{"formula": "Sr2MoAlO6", "sg": "Fm-3m", "case": "neutral Sr vacancy, 40-atom cell, from the pure elements", "xc": "r2SCAN", "formation energy [eV]": 4.71}
{"formula": "Rb2NaNbOF5", "sg": "I4mm, tetragonal", "case": "V_F[0] defect (4-fold site), 30-atom cell, from the pure elements", "xc": "r2SCAN+D3(BJ)", "formation energy [eV]": 6.42}
{"formula": "SiO2", "sg": "P1, triclinic", "case": "C_i[0] defect, 24-atom cell, O-rich", "xc": "SevenNet-0 (machine-learned potential)", "formation energy [eV]": 3.62}
{"formula": "MgV2O2F8", "case": "Va_F[0] defect (site 2 of 3) in a sheet, 26-atom cell, from the pure elements", "xc": "PBEsol", "formation energy [eV]": 3.70}